DFT results

We ran r2SCAN meta-GGA on a vacancy–nitrogen defect pair (Vac_{O}–N_{O}) in baddeleyite-type hafnium oxide (first O site 4-coordinate by Hf, mean 2.20 Å, second O site 3-coordinate by Hf, mean 2.08 Å, spin-only moments 1 μB (charge +2) and 0 μB (charge +1), charge +2 in a higher-lying local minimum) (remark: one charge is never the lowest (negative U); such energies were too low in their lab check) and found that its vertical optical emission energy, conduction band to defect, charge +2 before capture is 3.26 eV.